- Fe5PtPdNi [Pmm2], V_Ni^{0}, 32-atom supercell: r²SCAN (remark: doubtful: the average over energy may be far from the value at the Fermi level itself, and can even change the other way) density of states within about 0.4 eV of the Fermi level 0.665 states/eV per atom